r2SCAN with spin–orbit coupling gives conduction electrons in Ba8In8O19 in Cm a S at carrier concentration 1e+18 cm⁻³ and T = 300 K of -417 μV/K, a S at carrier concentration 1e+19 cm⁻³ and T = 300 K of -225 μV/K, a S at carrier concentration 1e+20 cm⁻³ and T = 300 K of -75 μV/K and a S at carrier concentration 1e+21 cm⁻³ and T = 300 K of -11 μV/K.

HSE06 with spin–orbit coupling gives valence-band holes in Li2AuIn in F-43m a S at carrier concentration 1e+18 cm⁻³ and T = 300 K of 0 μV/K, a S at carrier concentration 1e+19 cm⁻³ and T = 300 K of 0 μV/K, a S at carrier concentration 1e+20 cm⁻³ and T = 300 K of 0 μV/K and a S at carrier concentration 1e+21 cm⁻³ and T = 300 K of 0 μV/K.